With HSE06, we obtain for a film with its surfaces parallel to the (001) planes of FeAs (about 9 Å thick, with Sb for the outermost As) a calculated E_gap of 0.00 eV.
With vdW-DF3-opt2, we obtain for carbon incorporated on the nitrogen sublattice (CN) in hexagonal Hf2GeN in P63/mmc (1 in 8) a density of states within about 0.4 eV of the Fermi energy of 0.373 states/eV per atom.
Calculations on the (11-20) surface of Zn4SSe2Te in R3m (4.0 Å film) with HSE06 yield an average distance from each atom to its closest neighbor of 2.367 Å, a distance between the top and bottom atomic planes of the slab of 2.912 Å and a minimum nearest-neighbour distance of 2.257 Å.
Calculations on Ca3Ag3As2Sb in P-62m with LDA yield a calculated E_gap of 0.00 eV.
Calculations on nickel incorporated on the platinum sublattice (NiPt) (6-fold site) in monoclinic La3Pt4Ga4 in C2/m (1 in 12) with r²SCAN yield a ΔE_sub of 1.47 eV.
With N12, we obtain for monoclinic ordered Ga0.4Al0.6Sb0.8P0.2 in Cm a formation energy referenced to the Cm phases of Ga2Al3Sb5 and Ga2Al3P5 of 37.39 meV atom⁻¹.
With PET-OMat-S (machine-learned potential), we obtain for rhombohedral Sc4Zn3Si in R-3m an atomic volume of 18.4 Å3/atom.
Calculations on monoclinic Hf2TiTe6 in C2/m with r2SCAN+D3(BJ) yield an E_form of -0.91 eV atom⁻¹.
With SevenNet-0 (machine-learned potential), we obtain for the (010) facet of orthorhombic YTaN2O in Pmc21 (12.2 Å film) a γ_surf of 0.68 J m-2.
With rVV10, we obtain for phosphorus incorporated on the tellurium sublattice (PTe) (site 1 of 3) in triclinic ordered MoSe1.25Te0.75 in P1 (1 in 6) (remark: doubtful: it relaxed to a cell whose proportions differ from the given one's by over 8%) a ΔE_sub of 0.36 eV.
Calculations on zirconium incorporated on the hafnium sublattice (ZrHf) (8-fold site) in hexagonal Hf5Ir3 in P63/mcm (1 in 20) with MACE-MPA-0 (machine-learned potential) yield a ΔE_sub of 0.22 eV.
Calculations on the (010) facet of triclinic Ni2SeTe2 in P-1 (10.6 Å film) with PBEsol yield a γ_surf of 0.78 J m-2.